{"formula": "O vacancy with one H inside, in amorphous SnZnO (cation ratio Sn:Zn = 1:2)", "xc": "DD-PBE0", "remark": "a learned potential made the glass; not checked against measurements; leaves out levels buried in the valence band; some of its traps are shallow in r2SCAN, and may ionise in a larger cell", "SD over sites of the filled KS defect level, q = -1 [eV]": 0.56}
{"formula": "an O vacancy holding one H in amorphous In-Al oxide (In:Al = 2:1)", "xc": "HSE06 (relaxed in HSE06)", "remark": "a learned potential made the glass; not checked against measurements; leaves out levels buried in the valence band; some of its traps are shallow in r2SCAN, and may ionise in a larger cell", "SD over sites of the filled KS defect level, q = -1 [eV]": 0.37}
{"formula": "oxygen vacancy in amorphous In–Sc–O (In:Sc = 5:1)", "xc": "HISS", "remark": "a learned potential made the glass; leaves out levels buried in the valence band", "SD over sites of the filled KS defect level, q = 0 [eV]": 0.28}
{"formula": "O vacancy with one H inside, in amorphous InSnO (cation ratio In:Sn = 1:1)", "xc": "HISS", "remark": "a learned potential made the glass; not checked against measurements; leaves out levels buried in the valence band; some of its traps are shallow in r2SCAN, and may ionise in a larger cell", "SD over sites of the filled KS defect level, q = -1 [eV]": 0.34}